With r²SCAN+rVV10, we obtain for TlSmSe2 (R-3m) a F_vib(50 K) of 17 meV/atom, a F_vib(100 K) of 8 meV/atom, a F_vib(200 K) of -23 meV/atom, a F_vib(298 K) of -66 meV/atom, a F_vib(600 K) of -243 meV/atom and a F_vib(1000 K) of -537 meV/atom. Calculations on RbCuC₂ (P4₂/mmc) with DFT-r2SCAN yield a F_vib(50 K) of 67 meV/atom, a F_vib(100 K) of 62 meV/atom, a F_vib(200 K) of 41 meV/atom, a F_vib(298 K) of 11 meV/atom, a F_vib(600 K) of -116 meV/atom and a F_vib(1000 K) of -339 meV/atom.